crystal & system & method & remark & result \\
\hline
amorphous Si$_3$N$_4$ surface with 4.3 NH$_2$ nm⁻² and 4.3 NH nm⁻² & methoxytrimethylsilane adsorbed, cell footprint 1.16 nm² & r2SCAN+rVV10 & one patch of a glass that a learned potential made; the slab has a lower form & Δμ$_z$ of the cell on adsorption, with z along the outward normal and positive meaning positive end outward 0.12 e Å; zero-point vibrational energy correction to E$_{ads}$ 0.04 eV; molar entropy of adsorption (harmonic) at 250 °C and 1 bar -177 J/(mol K) \\
bare TiN(100) surface & aniline adsorbed, cell footprint 1.16 nm² & r2SCAN+rVV10 & - & Δμ$_z$ of the cell on adsorption, with z along the outward normal and positive meaning positive end outward 0.28 e Å; Δφ on adsorption -0.45 eV; zero-point vibrational energy correction to E$_{ads}$ 0.04 eV; molar entropy of adsorption (harmonic) at 250 °C and 1 bar -182 J/(mol K) \\